DFT results

Q: What does PBE give for the (0001) surface of Cu3Sn (P63/mmc) (4.2 Å film) (remark: doubtful: it includes the strain energy of another functional's geometry)?
A: The surface energy per unit area is 0.8 J/m^2.

Q: What does PBEsol give for the (110) surface of L10 PtFe (P4/mmm) (5.7 Å film)?
A: The total magnetic moment per atom is 1.7 μ_B/atom.

Task: estimate the PBE result for the (110) face of zinc-blende aluminium arsenide (slab thickness = 14.2 Å).
Answer: E_vac − E_CBM 4.4 eV
In experiments on AlAs (F-43m), the electron affinity is 3.5 eV (300 K).

Q: What does PBE give for the (0001) face of YGa3 (P6_3/mmc) (slab thickness = 9.0 Å) (remark: doubtful)?
A: The mean density of states in a window of roughly ±0.2 eV centred on EF is 0.698 states/eV per atom.